HSE06 on r²SCAN geometries predicts that an In atom (neighbours O at 2.01, 2.04, 2.08, 2.22 and 2.34 Å; nearest metal In at 3.23 Å; 3.64 Å from the defect) at an O vacancy (charge +2; the missing O was bonded to 4 In and 1 Zn; nearest metals Zn at 2.3 Å, In at 2.4 Å, In at 2.4 Å, In at 2.5 Å and In at 2.8 Å) in a-InZnO (In:Zn = 2:1) (remark: such values missed their lab check, which had only other elements; a learned potential made the glass; includes a lasting rearrangement of the glass) has a ¹¹⁵In quadrupole coupling C_Q (eQV_zz/h) of 237 MHz and an asymmetry η_Q of the quadrupole coupling tensor of 0.82.